Simulation summary

| Formula | Case | Theory | Remark | Result |
|---|---|---|---|---|
| HF/β-Ga₂O₃(010) (clean surface) | coverage 0.73 per nm², reacted: split into F (on Ga) and H (on O), 1 F-H bond opened | r²SCAN+rVV10 | the surface is metastable, as it has a lower form | nonlocal dispersion contribution to the adsorption energy -0.08 eV |
| adsorbed ClF on bare Cu(111) | coverage 1.14 per nm², reacted: split into F (on Cu) and Cl (on Cu), 1 Cl-F bond opened | r²SCAN+rVV10 | - | nonlocal dispersion contribution to the adsorption energy -0.23 eV |
| adsorbed GeH₄ on bare Co(0001) | coverage 1.19 per nm², reacted: split into GeH (on Co) and 3 × H (on Co), 3 Ge-H bonds opened | r²SCAN+rVV10 | - | nonlocal dispersion contribution to the adsorption energy -0.34 eV |
| atomic H adsorbed on fluorinated wurtzite ZnO(0001), with 5.6 bridging F per nm² | surface concentration 0.92E14 cm-2 | r²SCAN+rVV10 | a self-trapped state could be lower; the gap nearly closes, so it's sensitive to the cell and method; the slab has an unscreened polarization field; a bond of the surface opens | nonlocal dispersion contribution to the adsorption energy -0.03 eV; change in zero-point vibrational energy on adsorption 0.24 eV; highest-frequency harmonic mode of the adsorbate 1427 cm^-1 |
| O₂ adsorption on the pristine TiN(111) slab with Ti termination | coverage 1.08 per nm², reacted: split into 2 × O (on Ti), 1 O-O bond opened | r²SCAN+rVV10 | the slab's magnetism is unchecked; the slab's magnetism is probably much exaggerated | nonlocal dispersion contribution to the adsorption energy -0.16 eV |
| F2 adsorbed on bare Rh(111) | coverage 1.01 per nm², reacted: split into 2 × F (on Rh), 1 F-F bond opened | r²SCAN+rVV10 | - | nonlocal dispersion contribution to the adsorption energy -0.18 eV |
| adsorbed O₃ on bare Ti(0001) | coverage 0.84 per nm², reacted: split into 3 × O (on Ti), 2 O-O bonds opened | r²SCAN+rVV10 | the slab's magnetism is unchecked; the slab's magnetism is probably much exaggerated | nonlocal dispersion contribution to the adsorption energy -0.23 eV |
| F₂ on O-precovered Ir(111) (quarter monolayer, fcc hollows, 2×2 periodicity) | coverage 0.98 per nm², reacted: split into 2 × F (on Ir), 1 F-F bond opened | r²SCAN+rVV10 | - | nonlocal dispersion contribution to the adsorption energy -0.19 eV |
| F₂ on clean Si(100)-p(2×2) with buckled dimers | coverage 0.85 per nm², reacted: split into 2 × F (on Si), 1 F-F bond opened | r²SCAN+rVV10 | - | nonlocal dispersion contribution to the adsorption energy -0.06 eV |